Computed values

Ti4In, (010) film, about 8 Å thick ({001} on the underlying tetragonal axes), with Tl for the outermost In | HSE06 | net moment: 0.55 μB per atom
Zr2TaNb3N2 (Imma) | r2SCAN+D3(BJ)-ATM | volume: 15.3 Å³ per atom
(100) ScSbTe surface (I4/mmm, tetragonal), 10.3 Å film | PET-OMAD-S (machine-learned potential) | surface energy: 0.65 J/m²
NbWS2Te2 (Cm, monoclinic), sheet, 1 layer | r2SCAN+D3(BJ) | cleavage energy: 0.46 J/m²
(100) SrCo2Ga2 surface (I4/mmm, tetragonal), 6.2 Å film | PBEsol+DMFT | largest lasting moment of a d shell in the paramagnet: 0.715 μB | largest instantaneous moment of a d shell: 1.535 μB | mass enhancement of the quasiparticles: 2.388
NbSn2S4Se2 (C2/m) | r2SCAN+D3(BJ) | lattice constant a: 13.62 Å | lattice constant b: 3.597 Å | lattice constant c: 8.849 Å | density: 4.857 g/cm³ | mean distance to the nearest neighbour: 2.541 Å | β of the conventional cell: 103.5 °
Sr2CaGa2P4 (P1, triclinic) | SCAN+rVV10 (remark: doubtful: it includes the strain energy of another functional's geometry) | energy of formation: -1.01 eV per atom
La3N2S (P-3m1, trigonal) | vdW-DF3-opt1 | density of states within about 0.2 eV of the Fermi level: 0.234 states/eV per atom
Mg2Pd4Sn3, (001) film, about 9 Å thick ({0001} on the underlying hexagonal axes), with Ga for the outermost Sn | MVS | work function: 4.62 eV
NaBiHf2O6 (C2/m, monoclinic), niobium substitutional on hafnium, 1 in 6 | r2SCAN+D3(BJ) (remark: doubtful: differences from other cells or methods may come from unequal k-meshes, smearings or other settings) | largest spin moment on one atom: 0.430 μB
SrAu6Ga4 (P-6m2), Cd substituting for Ga (9-fold site), 1 in 12 | r2SCAN | lattice constant a: 7.467 Å | lattice constant c: 4.362 Å | mean distance from the doped site to its 9 nearest neighbours: 2.871 Å | change in volume per atom: 1.451 %
Ba2VO4 (P2_1/c, monoclinic), chlorine substitutional on oxygen (site 3 of 4), 1 in 16 | PBEsol | density of states within about 0.4 eV of the Fermi level: 0.375 states/eV per atom | spin polarisation near the Fermi level: 87.74 % | net spin moment of the cell: 5 μB | largest spin moment on one atom: 1.254 μB
Mg3Pd2In (P4/mmm, tetragonal) | PBEsol | lowest optical phonon at the zone centre (negative if imaginary): 58.94 cm⁻¹
TaMoCo5Pt (P1, triclinic) | r2SCAN | net moment: 0.49 μB per atom
YbVO4 (ytterbium vanadate) (I4_1/amd, tetragonal), (100) facet, 10.5 Å film | LDA | net moment: 0.17 μB per atom
SrMg9Y2 (C2/m, monoclinic), cadmium substitutional on magnesium (site 2 of 3), 1 in 27 | PBEsol | substitution energy: -0.46 eV
Sc4As2PSe (P4/mmm, tetragonal) | MS1 | density of states within about 0.4 eV of the Fermi level: 0.237 states/eV per atom | energy of mixing from Sc4As3Se and Sc4P3Se in the Pm-3m structure: 5.721 meV/atom
Rb2KPdF6 (I4/m, tetragonal), neutral rubidium vacancy, 30-atom cell | r2SCAN+rVV10 | density of states within about 0.4 eV of the Fermi level: 0.336 states/eV per atom
(110) CaInBr3 surface (Cmcm, orthorhombic), 8.0 Å film | HLE17 | theoretical band gap: 3.90 eV
Ti4Bi3Sb (R3, rhombohedral) | PBEsol | energy of formation: -0.30 eV per atom
Ge4P5N3 (R3, rhombohedral) | WC (remark: doubtful: it includes the strain energy of another functional's geometry) | energy of formation: 0.19 eV per atom
H4CoO2Br2 (C2/m, monoclinic), neutral interstitial oxygen, 27-atom cell | HSE06 | theoretical gap between filled and empty levels: 3.891 eV | net spin moment of the cell: 9 μB | largest spin moment on one atom: 2.624 μB
(11-20) Ca5Mg surface (P-6m2, hexagonal), 7.6 Å film | MEAM (force field) | surface energy: 0.47 J/m²
Pb12S10TeSe (C2/m, monoclinic) | PET-OMAD-S (machine-learned potential) | transverse speed of sound in a polycrystal: 1.740 km/s | elastic Debye temperature: 193.9 K